Computed values

compound  symmetry  case  method  remark  result
Ta vacancy on the Si/Ta-terminated (110) surface of CuAl2-type Ta2Si  -  ideal cut, lowest-energy termination  RPBE  the same calculation in r2SCAN missed its lab check on pure metals' adatoms; this ideal face wouldn't be stable in equilibrium  E_m∥, migration barrier in the [001] direction 2.93 eV
low quartz (silica)  -  C substitutional on O paired with F in an interstitial position, charge 0, spin 1/2, about C1 symmetry, nucleus: O with 2 Si at 1.61 to 1.62 Å, 3.47 Å from the atom with the most spin  r2SCAN on HSE06 geometries  in a test radical the isotropic part was over 25% off the all-electron value  isotropic ¹⁷O hyperfine constant A_iso -2.52 MHz; A_dip(¹⁷O) (A∥ = A_iso + 2A_dip) -0.64 MHz
β-Si3N4  P63/m  Ge on Si's site next to interstitial O, charge -1, spin 1/2, about C1 symmetry, nucleus: N with 3 Si at 1.73 to 1.75 Å, 4.88 Å from the atom with the most spin  HSE  this charge is never the stable one  nitrogen-14 hyperfine interaction tensor eigenvalue closest to zero 0.66 MHz; ¹⁴N HFC principal value A_ii (second largest in magnitude) 0.68 MHz; A(¹⁴N) principal value (largest in magnitude) 2.04 MHz; core polarisation term of the ¹⁴N isotropic HFCC -0.36 MHz
anatase-type TiO2 with a clean exposed (101) plane  -  ordered monolayer of the alcohol C12H26O (R-OH → RO* + H*, R = dodecyl, H* on a surface anion), 2.58 molecules per nm², 1 per cell  BEEF-vdW on rev-vdW-DF2 geometries  this kind of calculation missed its lab check; such changes were mostly too negative; protons moved, so the layer isn't quite the equation's product  coating-induced work function change Δφ from the vacuum level shift under flat-band conditions -1.36 eV
amorphous In-Ga-Zn-O (In:Ga:Zn = 2:1:1)  -  O atom (bonded to 1 In, 1 Ga and 1 Zn; 1.77 Å from the defect) at interstitial H (charge -1; as a hydroxyl; nearest metals Zn at 2.4 Å, Zn at 2.5 Å, In at 2.6 Å, In at 2.8 Å and In at 3.0 Å)  r²SCAN  such values missed their lab check; a learned potential made the glass; metals trap two of the electrons, and in HSE06 such forms are almost never as stable as charge +1  ¹⁷O quadrupolar coupling constant C_Q 3.59 MHz; η (EFG) 0.75
gas-phase dissociation GaMe(NCO)⁺ → GaMe⁺ + NCO  -  -  ωB97M-V//ωB97X-D3(BJ)  not checked against measurements  ΔE_diss(0 K) 3.73 eV
CoCp(CO)2 adsorbed on bare Si0.5Ge0.5(100), with buckled dimers (p(2×2))  -  coverage 0.82 per nm², intact  HSE06-D3//r2SCAN+rVV10  the same calculation in r2SCAN+rVV10 missed its lab check; partly dissociated, with a bond stretched by over 18%; one random arrangement of the alloy  adsorption energy (negative if bound) -1.42 eV
rhodium monotelluride  P6_3/mmc, #194  averaged over orientations, single crystal with fully diffuse surfaces  RPBE + a Boltzmann size-effect model  not checked against measurements; its bulk resistivity comes from a calculation that missed its lab check  thin-film resistivity at 295 K and 5 nm thickness 35.8 μΩ cm; thin-film resistivity at 295 K and 10 nm thickness 30.5 μΩ cm; thin-film resistivity at 295 K and 20 nm thickness 28.0 μΩ cm; thin-film resistivity at 295 K and 50 nm thickness 26.6 μΩ cm
C  Fd-3m  vacancy of C next to interstitial H, charge -1, spin 1, about C3v symmetry  DD-PBE0 on HSE06 geometries  such values missed their lab check; not corrected for spin contamination  axial ZFS D_SS from the spin-spin interaction alone 3115 MHz; absolute value of the rhombic ZFS parameter E (spin-spin part) 0.00 MHz
amorphous Si4O5N2  -  reaction Si-N + H2O → Si-OH + H-N of one molecule with one Si-N bond, at one 1.73 Å bond picked as typical, with the attacked Si bonded to 2 O and 2 N, and the leaving N to 3 Si at angles of 131° and 131° to the bond  r2SCAN+rVV10  a learned potential made the glass; the attacked bond doesn't fully break  zero-point contribution to the energy of reaction (referenced to the isolated molecule and pristine glass) 0.14 eV
third intermediate in the aqueous cleavage of the In-As bond of In(OH)2(H2O)-AsH2 (a cluster model of InAs) by H2SO4  -  3 further explicit waters, etchant at 1 mol/L, its parts already together, a path on which the metal first binds the new group; at this point: with the bond whole and a new group other than water on the metal  B3LYP-D4/C-PCM  -  In–As distance to the leaving group 2.658 Å
(0001)-oriented wurtzite-type GaN between B-terminated TiB2(0001) electrodes at zero bias  -  8 cation planes thick, AlB2-type TiB2 strained to fit the film, abrupt single-domain model, planes counted from the interface that the polarization points away from  r2SCAN+rVV10  not checked against measurements; the electrode is strained by up to 5.2%  cation–anion polar displacement along the film normal in cation plane 7 0.66 Å; cation–anion polar displacement along the film normal in cation plane 8 0.68 Å
amorphous In-Ga-Zn-O (In:Ga:Zn = 5:1:6)  -  O atom (bonded to 1 In, 1 Ga and 1 Zn; 2.50 Å from the defect) at an O vacancy holding one H (charge -1; as H on metal; the missing O was bonded to 1 In, 1 Ga and 1 Zn; nearest metals Ga at 1.6 Å, In at 2.2 Å, Zn at 2.9 Å, In at 3.3 Å and In at 3.5 Å)  r²SCAN  not checked against measurements; a learned potential made the glass; it may ionize in a larger cell; metals trap two of the electrons, and in HSE06 such forms are almost never as stable as charge +1; without the cell's charged background, about 0.2 eV higher per unit of positive charge; with the core hole its sign may differ  O 1s binding energy shift in the initial-state approximation, relative to the O mean in the pristine film 0.10 eV; change in the atom's initial-state O 1s binding energy on introducing the defect -0.24 eV
gas-phase ion-pair dissociation e⁻ + BClI → BI⁺ + Cl⁻ + e⁻  -  -  r2SCAN-D4//ωB97X-D3(BJ)  not checked against measurements  thermodynamic threshold (T = 0 K) 9.44 eV
Pbca-phase HfO2:W (W on 12.5% of cation sites) with compensating cation vacancies on 6.25% of cation sites  -  stress-free, one quasi-random Hf26W4O64 cell  LDA  not checked against measurements  E − E_Pca2_1 -12.3 meV per formula unit
clean (-111)-oriented monoclinic HfO2 surface  -  surface Hf atom (bonded to 6 O, and to O of the adsorbate; 0.9 Å below the adsorbate-free surface's top heavy atom; one of 3 alike) beside intact adsorbed Mo(CO)6, coverage 0.76 per nm²  HSE06 ΔSCF on r2SCAN+rVV10 geometries  its lab check passed, but had no case like this; less sure for a transition metal in a compound  ΔE_B(Hf 4f7/2) relative to the substrate line 0.09 eV
polar orthorhombic (Pca21) ZrO2 with Sc on 6.25% of the cation sites and compensating vacancies on 1.56% of the O sites  -  clamped to the polar phase's (111) plane at +2% biaxial strain, in its own lowest orientation, one quasi-random Zr30Sc2O63 cell  r²SCAN  not checked against measurements  smallest pseudocubic lattice constant 5.107 Å; intermediate pseudocubic lattice parameter 5.142 Å; longest cell edge in the pseudocubic setting 5.320 Å
tetragonal (P42/nmc) HfO2 with N on 1.56% of the anion sites and F on 1.56% of the anion sites  -  stress-free, Hf32O62NF cell  r2SCAN+rVV10  not checked against measurements  B_H 188 GPa; Hill-averaged shear modulus 56 GPa
the second transition state in the aqueous cleavage of the Si-N bond of SiF-NH at a corner of the cage Si4(NH)6, whose other corners bear H (a cluster model of silicon nitride) by HF  -  3 further explicit waters, etchant at 1 mol/L, associative path; at this point: Si-N breaks  ωB97M-V/SMD//B3LYP-D4  -  Wiberg bond index of the Si–N bond to the leaving group 0.19; q_IAO(central Si) 1.90 e; IAO charge on the leaving N -0.99 e
HfO2 on the In-terminated InAs(001) surface  -  Hf atom (bonded to 7 O at 1.98 to 2.21 Å; 5.9 Å into the amorphous HfO2 from the interface) in a stack  r2SCAN ΔSCF on HSE06 geometries  atoms' shifts narrowly missed their lab check; one small model of the interface; the frozen core made Hf's shifts 21% too large in test molecules  E_B − ⟨E_B⟩ for Hf 4f (average taken inside the amorphous HfO2) 0.02 eV
reaction Ru(acac)* + H* → Ru* + Hacac* on Ru/Si-terminated CsCl-type RuSi(110)  -  Hacac: acetylacetone (enol), acac: acetylacetonate  optB88-vdW//rev-vdW-DF2  the same calculation in rev-vdW-DF2 missed its lab check; only an estimate, as no saddle converged  ΔE‡ from the separately adsorbed reactants 1.61 eV
adsorbate-free Cu(111)  -  Cl atom (in Al2Cl5; bonded to 2 Al) of reacted Al2Cl6 (split into Al2Cl5 (on Cu) and Cl (on Cu)), coverage 1.14 per nm²  r2SCAN ΔSCF on r2SCAN+rVV10 geometries  its lab check passed, but had no case like this; other products may be lower  Cl 2p3/2 XPS peak position on a Fermi-referenced binding-energy scale calibrated with one measured line 199.78 eV
Cl2 adsorbed on Ir(111)-(2×2)-O with 0.25 ML O in fcc hollows  -  coverage 0.98 per nm², intact  r2SCAN+rVV10  at best metastable, as a reacted form is lower in r2SCAN+rVV10  length of the shortest adsorbate-to-surface Cl-Ir bond 2.29 Å; largest Δd(Cl-Cl) on adsorption 0.249 Å
Ba4Bi3  I-43d, #220  r2SCAN structure  LAK + Boltzmann transport with a constant mean free path  not checked against measurements; without dispersion, so weakly bound layers or chains may lie too far apart  transverse Lorentz-force magnetoresistance Δρ/ρ (mean over three axes, B × MFP = 100 T nm) 1.4 %; transverse Lorentz-force magnetoresistance Δρ/ρ (mean over three axes, B × MFP = 1000 T nm) 27 %; orbital magnetoresistance with field parallel to current (average of three axes, B times mean free path = 100 T nm) 0.73 %; orbital magnetoresistance with field parallel to current (average of three axes, B times mean free path = 1000 T nm) 7.8 %